Calculated properties

Al₀.₇₅Sc₀.₂₅N, layered hexagonal, buckling suppressed by constraint, cation-site dopants Zn (2.08%) and Si (2.08%), relaxed lattice parameters and positions (zero stress), one Al₃₄Sc₁₂SiZnN₄₈ SQS, no configurational averaging | r²SCAN+rVV10 | mean Bader net atomic charge on aluminum: 2.52 e | mean Bader net atomic charge on scandium: 1.88 e | mean Bader net atomic charge on zinc: 1.14 e | mean Bader net atomic charge on silicon: 3.14 e | mean Bader net atomic charge on nitrogen: -2.34 e
layered hexagonal (held flat) AlN with Lu on 25% of the cation sites, stress-free, one quasi-random Al36Lu12N48 cell | r²SCAN+rVV10 | mean Bader net atomic charge on aluminum: 2.51 e | mean Bader net atomic charge on lutetium: 1.93 e | mean Bader net atomic charge on nitrogen: -2.36 e